Simulation summary

formula, system, theory, remark, isotropic Al-27 hyperfine coupling of the atom with the most spin (charge state +1) [MHz]
O vacancy near the interface of amorphous Al2O3 on single-layer MoS2, "site in the amorphous Al2O3 film, 6.3 Å off interface 2, CN = 3 (Al)", HSE06+D3(BJ), one site in one model; this method missed its lab check, 641.8